Formula; Symmetry; System; Method; Remark; Surface formation energy [J m-2]
AgCFeO6Se(01-18) slab; R3; -; r2SCAN+U; perhaps lowered by a distortion; 0.39
BIn2Pd6(110) slab; Fm-3m; -; r²SCAN; -; 1.50
InSn2Se2Br; P21/m; (201) surface; r2SCAN+rVV10; -; 0.31
BiMg16N24Sb7(101) slab; Pm; -; r²SCAN; may be polar; 1.60
Ni3Ga; Pm-3m; (111) surface; r²SCAN; -; 1.82
Ag2AlZr2(001) slab; P4mm; -; r²SCAN; -; 0.98
GeNi(110) slab; P2_13; spin-restricted; r²SCAN; -; 0.57
O4Rb3V(210) slab; Pnma; -; r²SCAN; -; 0.32
Fe3Mn3Si2Zr4(10-11) slab; P-6m2; -; r²SCAN; -; 2.15
Ag2CdO4; Fd-3m; (311) surface; r²SCAN; perhaps lowered by a distortion; 0.57
Ga2TaZn(110) slab; Cmmm; -; r²SCAN; -; 1.31
zinc blende BiIn(110) slab; -; -; r2SCAN+rVV10; -; 0.43
Pd5Y3(100) slab; Cmcm; -; r²SCAN; -; 1.37
Lu2ZrWRu4; R-3m; (0001) surface; r²SCAN; -; 2.28
CsNO3(11-20) slab; R3m; -; r2SCAN+rVV10; -; 0.27
BiI2LiTe(11-20) slab; P3m1; -; r2SCAN+rVV10; -; 0.32
Ba24IrO(BO2)(BO3)7P7; Cm; (001) surface; r²SCAN; may be polar; 0.63
Al2C3CaSi(0001) slab; P6_3mc; -; r²SCAN; -; 1.27
FePbPd3(001) slab; I4/mmm; -; r²SCAN; -; 0.57
ZnSn2Se5; P-1; (001) surface; r2SCAN+rVV10; -; 0.15
Al2WO6; P42/mnm; (101) surface; r²SCAN; -; 1.19
KLaTe4Th2(01-18) slab; R-3m; -; GGA-PBEsol; -; 0.48
As4Cu8Li2Mg2S13(211) slab; I222; -; r²SCAN; may be polar; 0.48
filled skutterudite NdOs4P12(100) slab; -; -; r²SCAN; -; 1.41
Sr3Mg3Al8; Immm; (012) surface; r²SCAN; -; 0.84
K2SbScSe4(01-15) slab; R-3m; -; r2SCAN+rVV10; -; 0.39
Al5ZnZr8(100) slab; Cmmm; -; r²SCAN; -; 1.95
Ba4Cu5NbO14Sm2(001) slab; P4/mbm; -; r²SCAN; -; 1.34
Al4BaNiSi2(0001) slab; R-3m; spin-restricted; r²SCAN; -; 0.92
MoO48Sn15TaZr7(01-1) slab; P1; -; r²SCAN; -; 1.21
AgHgLiS4Sn(110) slab; I-4; -; r²SCAN; -; 0.42
BCCa2N(100) slab; Cmcm; -; r²SCAN; -; 0.81